First-principles data

formula, symmetry, functional, ∂E_g/∂p [meV/GPa], theoretical V(dE_g/dV) [eV], theoretical derivative of the smallest direct gap with respect to ln V [eV], slope of ln(magnetic moment) vs. ln(volume), K [GPa]
CuSeO₃·2H₂O, "P2₁2₁2₁, No. 19", r²SCAN, 5.5, -0.26, -0.26, -0.01, 47.0